According to r2SCAN, monoclinic GeSiO4(001) surface (P2_1/c) (film thickness 7.1 Å) has a calculated bandgap energy of 3.65 eV. At the HSE06@PBE level, the (11-20) surface of ferroelectric LiTaO3 (R3c) (10.4 Å film) shows an electron affinity of 2.58 eV. Experimentally, bulk CoAl (Pm-3m) has a band gap of 0 eV (metallic, no gap). According to RPBE, B2 CoAl(110) surface (Pm-3m) (film thickness 16.2 Å) has a calculated bandgap energy of 0.00 eV. At the r2SCAN level, C-site B in monoclinic Si3C (C2/m) (dopant: B, 25%) shows a D(E) averaged from about 0.4 eV below to about 0.4 eV above EF of 0.101 states/eV per atom. Experiment gives CoSi2 (Fm-3m) a work function of 4.4 eV. At the RPBE level, fluorite-type CoSi2(111) surface (Fm-3m) (film thickness 9.2 Å) shows a vacuum work function of 5.07 eV. According to rVV10, tetragonal MgTe3(100) surface (P-42_1m) (film thickness 15.5 Å) (remark: doubtful: the cells may differ in a second way, such as a distortion that only some of them made, so their differences needn't come from the stated change) has a surface formation energy of 0.01 J/m². As measured, Fe3Sn (P63/mmc) has a = 5.458, c = 4.361 Å (Ni3Sn type (D0_19), X-ray diffraction). At the PBEsol level, hexagonal Fe3Sn (P6_3/mmc) shows a lattice parameter along the a axis of 5.353 Å and a lattice parameter c of 4.253 Å. According to r2SCAN, the (110) surface of YCu (Pm-3m) (7.3 Å film) has a D(E) averaged from about 0.2 eV below to about 0.2 eV above EF of 0.812 states/eV per atom. At the PBE+D3 level, rhombohedral BiSbTe3 (R3m) (remark: doubtful: it includes the strain energy of another functional's geometry) shows a ΔEf of -0.18 eV/atom. At the r2SCAN+D3(BJ) level, CdHgSe2 (P-4m2) shows a θD^el of 154.7 K. At the PBE level, NbV2C3 (Immm) shows a D(E) averaged from about 0.4 eV below to about 0.4 eV above EF of 0.563 states/eV per atom and a ΔH_mix relative to NbC (Fm-3m) and VC (Fm-3m) of 58.49 meV per atom. According to rev-vdW-DF2, a nanosheet of orthorhombic BN (Fmm2) (2-layer slab) has an ionisation energy of 5.92 eV.